{"compound": "orthorhombic Fe5Pt", "space_group": "Cmmm", "method": "r²SCAN", "shear modulus [GPa]": 83, "modulus of elasticity [GPa]": 219}